DFT results

Calculations on Si: silicon with 1 B added and 4 Si removed, in charge state −2, structure 209cd7 with PBEsol yield an E − E_initial of -1.38 eV.

With PBEsol, we obtain for HfO2: polar orthorhombic HfO2 with 3 Si and 1 H added, and 3 Hf removed, in charge state −1, structure 34cf14 an E − E_initial of -1.73 eV.